{"compound": "monoclinic ordered Hf0.75Ti0.25S1.75Se0.25", "space_group": "Cm, #8", "system": "neutral vacancy on the sulfur sublattice (V_S) (site 3 of 7), calculated in a cell of 36 atoms", "method": "mTASK", "total spin moment m_s of the cell [μ_B]": 2, "maximum site-projected spin moment [μ_B]": 0.834}
{"compound": "rutile-type ZrO2", "space_group": "P42/mnm, #136", "system": "neutral hydrogen at an interstitial site (H_i), calculated in a cell of 24 atoms", "method": "DFT-LDA", "remark": "doubtful", "total spin moment m_s of the cell [μ_B]": 0.004, "maximum site-projected spin moment [μ_B]": 0.001}
{"compound": "rhombohedral Li3CuCl4", "space_group": "R3m, #160", "system": "neutral vacancy on the chlorine sublattice (V_Cl) (site 3 of 4), calculated in a cell of 32 atoms", "method": "WC", "total spin moment m_s of the cell [μ_B]": 1, "maximum site-projected spin moment [μ_B]": 0.210}
{"compound": "triclinic Li3IrO4", "space_group": "P-1, #2", "system": "neutral vacancy on the lithium sublattice (V_Li) (site 2 of 2), calculated in a cell of 32 atoms", "method": "DFT-LDA", "remark": "doubtful: the moment doesn't fit the electron count, so bands are partly filled on this k-mesh", "total spin moment m_s of the cell [μ_B]": 0.688, "maximum site-projected spin moment [μ_B]": 0.869}
{"compound": "tetragonal ZrGe5N8", "space_group": "I-4, #82", "system": "neutral vacancy on the germanium sublattice (V_Ge) (site 2 of 2), calculated in a cell of 28 atoms", "method": "r2SCAN meta-GGA", "remark": "doubtful: the cell, or its vacuum, may be too small for this result", "total spin moment m_s of the cell [μ_B]": 2, "maximum site-projected spin moment [μ_B]": 0.624}
{"compound": "orthorhombic Mg2InSbN4", "space_group": "Pmn21, #31", "system": "antimony-site germanium (Ge_Sb), site fraction 1/4", "method": "MS1", "total spin moment m_s of the cell [μ_B]": 1, "maximum site-projected spin moment [μ_B]": 0.372}
{"compound": "Cs3RbS2", "space_group": "P-4m2", "system": "neutral Cs vacancy (site 3 of 3), 24-atom cell", "method": "r²SCAN+D3(BJ)", "total spin moment m_s of the cell [μ_B]": 1, "maximum site-projected spin moment [μ_B]": 0.146}
{"compound": "monoclinic AlB3P3As", "space_group": "Pm, #6", "system": "neutral vacancy on the arsenic sublattice (V_As), calculated in a cell of 32 atoms", "method": "N12", "remark": "doubtful: the moment doesn't fit the electron count, so bands are partly filled on this k-mesh", "total spin moment m_s of the cell [μ_B]": 0.852, "maximum site-projected spin moment [μ_B]": 0.219}
{"compound": "monoclinic Ba2CaMoO6", "space_group": "C2/m, #12", "system": "neutral vacancy on the oxygen sublattice (V_O) (5-fold site), calculated in a cell of 30 atoms", "method": "DFT (PBEsol)", "remark": "doubtful: the moment doesn't fit the electron count, so bands are partly filled on this k-mesh", "total spin moment m_s of the cell [μ_B]": 1.673, "maximum site-projected spin moment [μ_B]": 0.361}
{"compound": "monoclinic LiMgFeO3", "space_group": "C2, #5", "system": "neutral vacancy on the iron sublattice (V_Fe), calculated in a cell of 36 atoms", "method": "DFT (PBEsol)", "total spin moment m_s of the cell [μ_B]": 0.000, "maximum site-projected spin moment [μ_B]": 3.659}
{"compound": "tetragonal ordered Mg0.5Hg0.25Zn0.25S", "space_group": "I-42m, #121", "system": "zinc-site antimony (Sb_Zn), site fraction 1/5", "method": "HLE16", "remark": "doubtful", "total spin moment m_s of the cell [μ_B]": 0.993}
{"compound": "cubic Cs2SiF6", "space_group": "Fm-3m, #225", "system": "silicon-site indium (In_Si), site fraction 1/4", "method": "r2SCAN meta-GGA", "total spin moment m_s of the cell [μ_B]": 1, "maximum site-projected spin moment [μ_B]": 0.128}